Computed values

formula; symmetry; case; theory; remark; result
Si(100)-(2×1), with one Cl on each dimer atom; -; "etch step Cl2(g) → Cl (held as an anion, near the surface but with no covalent bond to it) + Cl (on the site's own Si and its neighbour Si), with the surface's Si-Si (the named bond) parted (the first reaction of Cl2 near the Si-Si dimer bond of (*Si)2(*SiCl)SiCl; biaxially strained by -2%), 1.14 nm² cell"; transition-state theory on HSE06-D3(BJ)//r2SCAN+rVV10 with a ωB97M-V cluster correction; "r2SCAN+rVV10 missed its lab check on barriers; another bond may react more easily"; "common logarithm of the rate in s⁻¹ per empty site for crossing the barrier from the gas at 1 Torr and 25 °C -14.5; common logarithm of the rate in s⁻¹ per empty site for crossing the barrier from the gas at 1 Torr and 250 °C -7.2; common logarithm of the rate in s⁻¹ per empty site for crossing the barrier from the gas at 1 Torr and 600 °C -3.2; base-10 logarithm of the first-order rate constant in s⁻¹ for reaction of the adsorbed reactant at 25 °C -7.1; base-10 logarithm of the first-order rate constant in s⁻¹ for reaction of the adsorbed reactant at 250 °C 0.9"
a 4-atom Ta cluster on monolayer MoSe2; -; unreacted with the surface; r2SCAN+rVV10; "this method missed its lab check; rests on an intact structure that is metastable against reacting with the surface; the flat form isn't level"; energy of the heaped or upright form relative to the flat-lying form -1.19 eV
hydrogen loss from adsorbed CH3CH(CH3)OH (CH3CH(CH3)OH* → CH3C(CH3)OH* + H*) on the Ru(0001) slab carrying 1.9 preadsorbed C5H4Me groups per nm²; -; slab cell with a surface area of 1.59 nm²; optB88-vdW//rev-vdW-DF2; the same calculation in rev-vdW-DF2 missed its lab check on clean surfaces' barriers; activation energy from the adsorbed reactant 1.03 eV
reactant complex of the gas-phase oxidative addition RhCp + HBr → RhHCpBr; -; triplet state; PW6B95-D3(BJ)//ωB97X-D3(BJ); not checked against measurements; enthalpy change from the free reactants at 298 K -56.9 kJ mol⁻¹
(CH3)2NNH2(ads) → CH3N(CH2)NH2(ads) + H(ads) on Mo(110) at a CO precoverage of 10.7 nm⁻²; -; slab cell with a surface area of 1.12 nm²; RPBE//rev-vdW-DF2; "the barrier may be too high, as the path starts above the reactants' lowest state; further bonds break past the saddle; the reactant is unbound in this method, so this means little"; activation energy from the adsorbed reactant 0.65 eV
wurtzite ZnO; P63mc; Cu on Zn's site next to N on O's site, charge -1, spin 1/2, about C3v symmetry, nucleus: Zn with 1 N at 1.92 Å and 3 O at 2.01 to 2.03 Å, 3.09 Å from the atom with the most spin, mean of 3 alike; PBEsol on HSE06 geometries; -; "⁶⁷Zn electric quadrupole coupling e²qQ/h -20.4 MHz; Voronoi atomic spin population ρ 0.015 electrons"
orthorhombic platinum silicide; Pnma; decohesion between adjacent (101) planes, structure type: MnP, cell edges: b < a < c, plane spacing at cut: 0.78 Å, termination: Si (both sides); r2SCAN+rVV10 on r2SCAN geometries; "not checked against measurements; in r2SCAN the structure is unstable, or nearly so, even before it's strained"; "relaxed work of separation W_sep in the 1×1 surface cell (both surfaces combined) 3.33 J/m²; rigid W_sep (both faces together, unrelaxed) 3.83 J/m²; maximum traction under rigid separation (estimated at the r2SCAN peak-traction opening) 29.1 GPa"
V_O near an interface of HfO2/SiO2/Si(110); -; 1.2 Å into the amorphous SiO2 from interface 1, the upper (110) face of Si against SiO2, at a site bonded to 2 Si, Fermi level at the VBM of Si, against O2 molecules; DFT (r2SCAN); "one site in one model; not converged with the cell's size; not checked against measurements"; E_f (q = +1) 6.61 eV
Cl/Au(111) with 13.7 Cl atoms nm⁻² adsorbed on the originally clean surface; -; removal of one surface atom as AuCl3(g), 0.87 nm² slab cell; r2SCAN+rVV10; "not checked against measurements; a rebuilt layer, which a real surface needn't reach; an upper bound"; ΔE_rem (minimum over sites found, any ligands supplied by the surface) 2.14 eV
trigonal Al3 Pd2; P-3m1; isolated [10-10] nanowire with a diameter of 1.03 nm, made, longitudinal transport at 300 K, one 38-atom Al22Pd16 unit per period; PBEsol + non-self-consistent spin-orbit coupling on rescaled r2SCAN geometries; not checked against measurements; "G_ball (ΔEF = -0.2 eV) 4.24 G₀; G_ball (ΔEF = -0.1 eV) 2.95 G₀; G_ball (ΔEF = +0.1 eV) 3.37 G₀; G_ball (ΔEF = +0.2 eV) 4.15 G₀"
bare Ir(111); -; "band of the skeletal bend at C bonded to three C and Ru (mixed with the C-C stretch of CH2 bonded to two C; skeletal bend at CH bonded to two C and Ru; the lower in wavenumber of 2 such; one mode per cell) at the reacting site after the step Ru(EtCp)2 → C14H17Ru* + H* (Ru(EtCp)2 dissociates at a C-H bond of an ethyl's CH3), 1.0 nm² cell"; r2SCAN+rVV10; "not checked against measurements; the product may have lower forms"; infrared intensity I⊥ (per cell, field perpendicular to the surface plane) 0.3 km/mol
Hf2Si2O5N2 in non-crystalline form; -; one H2O molecule; transition-state theory on r2SCAN on r2SCAN+rVV10 geometries; "not checked against measurements; a learned potential made the glass; may hold only below about 10^-5 Pa; for the intact gas, which may also react with the glass; may be too low, as a cell with no path isn't counted; uncertain by an order of magnitude or more; a real film may be far more permeable; in some cells the gas reacts beyond the saddle, or a lower path may be missing"; 4-cell median of log₁₀ permeability at 25 °C in the dilute limit, with permeability in mol·m/(m²·s·Pa) -52.5